Simulation summary

Crystal	Symmetry	Theory	Bulk modulus B [GPa]
cubic Fe1 Mn2 Sn1	F-43m	PET-OMat-S (machine-learned potential)	114